Calculated properties

crystal, symmetry, theory, volume [Å³/atom]
LaScAg2Cd2P4, "P3m1, #156", PET-OMAD-S (machine-learned potential), 20.1
strontium yttrium iron oxide (SrYFe2O5), "P4/mmm, #123", PBEsol, 11.4